Task: estimate the r2SCAN on r2SCAN+rVV10 geometries result for Al on the Hf sublattice paired with a missing O atom at the 180° ferroelectric domain wall on (010) in polar orthorhombic (Pca2₁) Hf$_{0.5}$Zr$_{0.5}$O$_2$ (with the tetragonal pattern reversed and the polar layers in register, which is locally Pbca, cations ordered in planes that alternate along c, charge +1, defect at (0, 0, 0) and (-0.25, -0.25, 0.25) of the non-polar parent's cell, 3-fold O site, one defect per 53 Å² of wall, wall moving with oxygen crossing the cation plane) (remark: not checked against measurements).
Answer: barrier for the same area of wall without the defect 0.774 eV

Task: estimate the PBEsol on r2SCAN+rVV10 geometries result for zirconium substituted on the hafnium site at the 180° domain wall on (100) in ferroelectric Pca2_1 HfO$_2$ (with the tetragonal pattern kept and the polar layers in register, charge 0, defect at (0, 0, 0) of the non-polar parent's cell, one defect per 51 Å² of wall, wall moving with oxygen staying in its cation tetrahedron) (remark: not checked against measurements; depends on the cell's width).
Answer: barrier for the same area of wall without the defect 0.321 eV

Task: estimate the PBEsol on r2SCAN+rVV10 geometries result for Sc in place of Al paired with O in place of N at the 180° domain wall on (11-20) in wurtzite AlN (the armchair inversion boundary, charge +1, defect at (0.333, 0.667, 0) and (0.333, 0.667, -0.5) of the non-polar parent's cell, one defect per 107 Å² of wall, wall moving held flat) (remark: not checked against measurements).
Answer: barrier for the same area of wall without the defect 1.873 eV

Q: What does HSE06 on r2SCAN+rVV10 geometries give for Y on the Hf sublattice paired with a missing O atom at the 180° ferroelectric domain wall on (010) in polar orthorhombic (Pca2₁) Hf$_{0.5}$Zr$_{0.5}$O$_2$ (with the tetragonal pattern reversed and the polar layers in register, which is locally Pbca, cations ordered in planes that alternate along c, charge +1, defect at (0, 0, 0) and (-0.25, -0.25, 0.25) of the non-polar parent's cell, 3-fold O site, one defect per 53 Å² of wall, wall moving with oxygen crossing the cation plane) (remark: not checked against measurements)?
A: The barrier for the same area of wall without the defect is 0.849 eV.

Q: What does PBEsol on r2SCAN+rVV10 geometries give for the Y_Hf–V_O complex at the head-to-tail 90° (011) domain wall in orthorhombic Pca21 HfO$_2$ (a twin that exchanges b and c, by the operation (a,c,b), charge +1, defect at (0, 0, 0) and (0.25, -0.25, -0.25) of the non-polar parent's cell, 3-fold O site, one defect per 74 Å² of wall, wall moving with oxygen staying in its cation tetrahedron) (remark: not checked against measurements)?
A: The barrier for the same area of wall without the defect is 0.079 eV.

Task: estimate the r2SCAN+rVV10 result for substitutional Mg on the Al site with a paired N vacancy at the 180° domain boundary on the (10$\bar{1}$0) plane in wurtzite AlN (the zigzag inversion boundary IDB*, charge +2, defect at (0.333, 0.667, 0) and (-0.333, 0.333, 0) of the non-polar parent's cell, one defect per 93 Å² of wall, wall moving held flat) (remark: not checked against measurements).
Answer: barrier for the same area of wall without the defect 3.109 eV

Q: What does r2SCAN+rVV10 give for V_O at the 180° (010) DW in polar o-phase HfO$_2$ (Pca2_1) (with the tetragonal pattern kept and the polar layers in register, charge +2, defect at (0.25, 0.75, 0.25) of the non-polar parent's cell, 3-fold O site, one defect per 53 Å² of wall, wall moving with oxygen staying in its cation tetrahedron) (remark: not checked against measurements)?
A: The barrier for the same area of wall without the defect is 0.264 eV.

Task: estimate the PBEsol on r2SCAN+rVV10 geometries result for Y on the Zr sublattice paired with a missing O atom at the 180° ferroelectric domain wall on (010) in polar orthorhombic (Pca2₁) ZrO$_2$ (with the tetragonal pattern kept and the polar layers in register, charge +1, defect at (0, 0, 0) and (0.25, -0.25, 0.25) of the non-polar parent's cell, 3-fold O site, one defect per 54 Å² of wall, wall moving with oxygen staying in its cation tetrahedron) (remark: not checked against measurements).
Answer: barrier for the same area of wall without the defect 0.098 eV

Task: estimate the PBEsol on r2SCAN+rVV10 geometries result for nitrogen substituted on the oxygen site at the 180° domain wall on (010) in ferroelectric Pca2_1 HfO$_2$ (with the tetragonal pattern kept and the polar layers in register, at -1% biaxial strain across the polar axis, charge -1, defect at (0.25, 0.25, 0.25) of the non-polar parent's cell, 4-fold O site, one defect per 53 Å² of wall, wall moving with oxygen staying in its cation tetrahedron) (remark: not checked against measurements).
Answer: barrier for the same area of wall without the defect 0.182 eV

Task: estimate the LDA on r2SCAN+rVV10 geometries result for a nitrogen vacancy point defect sitting on the 180° wall between polar domains, wall plane (10$\bar{1}$0), in GaN with the wurtzite (B4) structure (the zigzag inversion boundary IDB*, charge +3, one defect per 99 Å² of wall, wall moving held flat) (remark: not checked against measurements).
Answer: barrier for the same area of wall without the defect 3.459 eV

Q: What does LDA on r2SCAN+rVV10 geometries give for Nb-site Zr at the (11$\bar{2}$0) 180° domain boundary in R3c LiNbO$_3$ (the Y wall, charge -1, defect at (0, 0, 0) of the non-polar parent's rhombohedral cell, one defect per 82 Å² of wall) (remark: not checked against measurements)?
A: The barrier for the same area of wall without the defect is 0.141 eV.

Q: What does LDA on r2SCAN+rVV10 geometries give for Al in place of Hf paired with a vacancy of O at the 180° domain wall on (010) in polar orthorhombic (Pca21) HfO2 (with the tetragonal pattern kept and the polar layers in register, charge +1, defect at (0, 0, 0) and (0.25, -0.25, -0.25) of the non-polar parent's cell, 3-fold O site, one defect per 53 Å² of wall, wall moving with oxygen staying in its cation tetrahedron) (remark: not checked against measurements)?
A: The barrier for the same area of wall without the defect is 0.191 eV.